Calculated properties

rutile stannic oxide (space group P4<sub>2</sub>/mnm), oxygen interstitial (O<sub>i</sub>), net spin 1 μB at charge +1 and 0 μB at charge 0 by HSE06 (remark: such values missed their lab check) → relaxation energy in charge state +1, from the equilibrium geometry of charge state 0 1.32 eV, S (q = +1, from the q = 0 geometry) 50, effective phonon frequency ħΩ for charge state +1 in the +1/0 configuration coordinate diagram 22 meV, relaxation energy in charge state 0, from the equilibrium geometry of charge state +1 1.71 eV, S (q = 0, from the q = +1 geometry) 54, effective phonon frequency ħΩ for charge state 0 in the +1/0 configuration coordinate diagram 28 meV
cleavage of the Si–Ge bond by aqueous OH⁻ in the Si(OH)<sub>3</sub>-Ge(GeH<sub>3</sub>)<sub>3</sub> cluster model of SiGe, 3 further explicit waters, etchant at 1 mol/L, associative path by ωB97M-V/SMD//B3LYP-D4 (remark: this method missed its lab check; ωB97M-V's barriers for Ge and SiGe are far above those from measured etch rates) → gas-phase electronic component of the free-energy barrier at 25 °C 48.7 kJ/mol, continuum solvation contribution to the Gibbs energy of activation at 25 °C 8.5 kJ/mol, ΔZPE term of the free-energy barrier ΔG‡ at 25 °C -5.0 kJ/mol, thermal correction to ΔH‡ at 25 °C (ZPE not included) -0.8 kJ/mol, entropic contribution (−TΔS‡) to the Gibbs free energy of activation at 25 °C 0.9 kJ/mol
the reaction HCOOH* → HCOO* + H* on Mo(110) precovered with 10.7 CO per nm², 1.12 nm² cell by r²SCAN+rVV10//rev-vdW-DF2 (remark: not checked against measurements) → reaction energy with each species adsorbed separately -0.98 eV
CH<sub>4</sub>(ad) → CH<sub>3</sub>(ad) + H(ad) on Al/Co-terminated CoAl(110) precovered with Al(CH<sub>3</sub>) at 6.6 × 10¹⁴ cm⁻², 0.91 nm² cell by RPBE//rev-vdW-DF2 (remark: the layer rearranges into a higher form than its reference, and a lower one may exist; the barrier may be too high, as the path starts above the reactants' lowest state) → reverse E<sub>a</sub> relative to isolated adsorbed products 0.53 eV
a free-standing (100) film of 8 cation layers cut from tetragonal (P42/nmc) Hf0.5Zr0.5O2, indexed on a 3.6 × 3.6 × 5.2 Å cell, Hf and Zr in alternate planes, with 1 × (O replaced by 2 Cl) on each face per 37 Å² cell by one-shot HSE06 on r²SCAN+rVV10 orbitals and geometries (remark: not checked against measurements; the k-mesh can miss a band edge) → electron affinity measured from the bulk E<sub>C</sub> to the mean of the two surface vacuum levels 3.69 eV
zinc-blende gallium(III) arsenide (space group F-43m), palladium dopant on a gallium site (Pd<sub>Ga</sub>), net spin 3 μB at charge 0 and 2 μB at charge -1 by r2SCAN (remark: the spin is unsure) → mass-weighted lattice relaxation ΔQ between the 0 and -1 charge states 2.55 amu^½ Å, maximum displacement of any atom between the q = 0 and q = -1 geometries 0.09 Å
thermal ALD of W on W(110) from WH2Cp2, then O2, then NH3, doses: 10 Pa for 2 s then 100 Pa for 10 s then 100 Pa for 10 s, with 5 s purges by a mean-field microkinetic model on r²SCAN+rVV10//rev-vdW-DF2 (worse than guessing on published processes) (remark: this model missed its lab check; the precursor already loosens a ligand as it lands; the model has no sink for the precursor's carbon, so any that stays limits growth; no sign that the precursor is stable; saturation is unsure, as dense layers rebuild the surface) → high-temperature end of the ALD window for a scan from 50 to 400 °C 400 °C
zinc-blende gallium antimonide, vacancy on the antimony sublattice neighboring gallium on the antimony site (V<sub>Sb</sub>–Ga<sub>Sb</sub>), in its lowest form at each charge by r2SCAN (remark: not checked against measurements) → relaxation volume ΔV<sub>rel</sub> of the -1 charge state, Fermi energy at the valence band edge -24.7 Å3, relaxation volume of the defect with charge -1, electron chemical potential at the CBM -47.3 Å3, lowest (most negative or least positive) strain derivative of the formation energy among defect orientations, (001) biaxial tension, charge state -1, Fermi level at the valence band maximum 58 meV/%, max. slope of formation energy vs. (001) biaxial tensile strain across orientational variants of the defect, q = -1, E<sub>F</sub> = VBM 144 meV/%, strain derivative of the defect formation energy for uniaxial stress along [110] (tensile strain positive), charge state -1, E<sub>F</sub> at the VBM, minimum over defect orientations 12 meV/%, upper limit over orientations of the formation energy vs. tensile strain slope, uniaxial stress along [110], charge -1, Fermi energy at the valence band edge 128 meV/%
polar orthorhombic (Pca21) HfO<sub>2</sub> with Mg on 6.25% of the cation sites and Nb on 12.5% of the cation sites, stress-free, one quasi-random Hf26Nb4Mg2O64 cell by r²SCAN+rVV10 → unit-cell volume per cation site 32.75 Å3, ⟨δ<sub>polar</sub>⟩ of the anions from fluorite sites 0.278 Å
rock-salt MgO supercell with 4 of its 16 Mg atoms replaced by Zn, one quasi-random cell, stress-free, space group Fmm2 by r²SCAN+rVV10 (remark: not checked against measurements) → O weight at the valence band maximum (VBM) 0.69, Zn weight at the valence band maximum (VBM) 0.30, fraction of O character at the bottom of the conduction band 0.45, fraction of Zn character at the bottom of the conduction band 0.34, fraction of Mg character at the bottom of the conduction band 0.20
bixbyite indium sesquioxide (space group Ia-3), tin dopant on an indium site neighboring a carbon dopant on an oxygen site (Sn<sub>In</sub>–C<sub>O</sub>), charge 0, spin 1/2, on the In site with 6 O at a mean 2.18 Å, about C1 symmetry, nucleus: In with 5 O at 2.14 to 2.43 Å and 1 C at 2.18 Å, 2.18 Å from the atom with the most spin by HSE06 → e²Qq/h of ¹¹⁵In -265 MHz, EFG asymmetry parameter η 0.27, net unpaired spin inside the atomic Voronoi polyhedron -0.001 electrons, s-orbital spin population in the atom's PAW sphere -0.008 electrons, p-orbital spin population in the atom's PAW sphere -0.003 electrons, d contribution to the site's PAW-sphere spin magnetisation 0.004 electrons
the reaction SiH2Cl2* → SiH2Cl* + Cl* on Si-terminated PtSi(011) (axes b < a < c) precovered with 17.7 Pt per nm², 1.58 nm² cell by optB88-vdW//rev-vdW-DF2 (remark: the same calculation in rev-vdW-DF2 missed its lab check on clean surfaces' barriers; an adsorbed state may be short-lived; the path may rise further; only an estimate, as no saddle converged; further bonds break past the saddle) → reverse E<sub>a</sub> relative to isolated adsorbed products 0.80 eV